[r2SCAN] Ho₇Au₂Te₂ (C2/m): net spin moment without 4f moments (with spin-orbit coupling) = 1.04 μB per formula unit
[r2SCAN] Pr2Tl (Pmmn): net spin moment without 4f moments (with spin-orbit coupling) = 0.94 μB per formula unit
[r2SCAN] Pm6BiO12 (R-3): net spin moment without 4f moments (with spin-orbit coupling) = 0.99 μB per formula unit
[r2SCAN] Ho₃Pt (Pnma): net spin moment without 4f moments (with spin-orbit coupling) = 0.48 μB per formula unit